First-principles data

r²SCAN+rVV10 gives a Cu2ZnSnTe2Se2(31-2) slab (C2) a surface energy of 0.55 J m⁻². r²SCAN+rVV10 gives the (101) surface of Cu2MgSiTe4 (I-42m) a surface energy of 0.54 J m⁻².